First-principles data

BEEF-vdW predicts that Ca$_{2}$MnBr$_{6}$ (R-3) has a magnetic moment of 0.56 μB/atom. PBEsol gives GdSc$_{2}$ZnN (P4/mmm) a magnetic moment of 1.49 μB/atom. WC predicts that NbCo$_{3}$Ni$_{2}$ (P4/mmm) has a magnetic moment of 0.89 μB/atom. vdW-DF-cx gives Fe$_{2}$MnPd (Fm-3m) (at p = 5 GPa) a magnetic moment of 1.89 μB/atom. r2SCAN predicts that Ti$_{3}$Fe$_{3}$CN$_{5}$ (P3m1) (lattice fixed to that of Ti$_{3}$Al$_{3}$CN$_{5}$) has a magnetic moment of 0.55 μB/atom. r2SCAN gives Mn$_{2}$Fe$_{3}$Co$_{2}$Ni$_{3}$ (P4/mmm) a magnetic moment of 1.97 μB/atom. r2SCAN gives CoMn$_{7}$B$_{4}$ (Amm2) (lattice fixed to that of CoNi$_{7}$B$_{4}$) (remark: doubtful) a magnetic moment of 0.69 μB/atom. TASK gives Hf$_{3}$VS$_{8}$ (R-3m) a magnetic moment of 0.08 μB/atom. WC gives TiCo$_{5}$Al$_{4}$ (P4/mmm) a magnetic moment of 0.00 μB/atom. HSE06 predicts that CeZnIn (P6$_{3}$/mmc) (ε$_{biax}$ = +2.25% in the (11-20) plane) (remark: doubtful: the cells may be in different spin or electronic states, so their differences needn't come from the stated change) has a magnetic moment of 0.47 μB/atom. r2SCAN predicts that Fe$_{2}$Ni$_{3}$Cu (P4/mmm) (ε$_{biax}$ = -1.5% in the (110) plane) has a magnetic moment of 1.22 μB/atom. r²SCAN+SOC gives Mn$_{4}$PtPd$_{2}$Ni$_{3}$ (P4mm) a magnetic moment of 1.89 μB/atom.